When Ti₆NbAl₅ [P2/m] is calculated with HSE06 hybrid DFT, the density of states within about 0.4 eV of the Fermi energy is 0.563 states/eV per atom.
We ran DFT (PBEsol) on Fe₅Co₅PtNi [Imm2] (-1% biaxial strain parallel to (001)) and found that its density of states within about 0.4 eV of the Fermi energy is 0.874 states/eV per atom, its spin polarisation in the vicinity of the Fermi level is -57.57 %, its largest on-site spin moment is 2.877 μB, its strain energy is 0.738 meV/atom and its mean in-plane stress (negative in compression) is -0.964 GPa.